Simulation summary

1. C6H4ClNO in P21: r2SCAN+D3(BJ) (remark: doubtful) orientationally averaged effective hole mass (harmonic average) 3.184 m₀
2. CZGSe in Pmn21, on the lattice of Cu2ZnSiSe4: BEEF-vdW photon energy at which the absorption coefficient reaches 10 μm⁻¹ 1.568 eV, 589 nm reflectivity 30.77 %, n at 589 nm 3.252, 589 nm extinction coefficient 0.842, n at 193 nm 2.113, 193 nm extinction coefficient 2.185
3. full-Heusler MnCo2Al, -0.75% biaxial strain in the (001) plane: DFT-LDA calculated band gap E_g 0.00 eV
4. HfZrTiO6 in I4mm: HSE06+BSE n(589 nm) with excitonic effects 2.545
5. CuWSe4 in P2/c: DFT-LDA V/N 20.0 Å³/atom
6. Hf4Ru3Zn in P4/mmm: HSE D(E) averaged from about 0.2 eV below to about 0.2 eV above E_F 0.146 states/eV per atom
7. CsKZn2P2 in P-3m1: HSE CBM effective mass 0.43 m₀
8. C2HgN2O2 in Cmce, at 4.5 GPa: HSE06+D3 V/N 13.2 Å³/atom
9. pyrochlore bismuth pyrostannate, +2% uniaxial strain along [110]: revTPSS V/N 13.8 Å³/atom
10. ordered Hg0.4Zn0.6Te in I-4m2, -3% biaxial strain in the (001) plane: r²SCAN V/N 30.4 Å³/atom
11. PtCu2Te6 in P-31m: r²SCAN V/N 24.3 Å³/atom
12. ordered Cd0.5Zn0.5Te in R3m, -3% biaxial strain in the (0001) plane: optB88-vdW (remark: without LO-TO splitting) ω_max(Γ) 181 cm^-1